Simulation summary

[RPBE//r2SCAN+rVV10] bare monoclinic ZrO2(-111), reaction Ti(OiPr)4 → Ti(OiPr)3* + OiPr* (dissociative adsorption), 1.33 nm² cell (remark: r2SCAN+rVV10 missed its lab check on barriers; a higher saddle may lie on the way; the saddle covers only a later part of the step; the saddle covers only part of the step): reverse barrier = 0.50 eV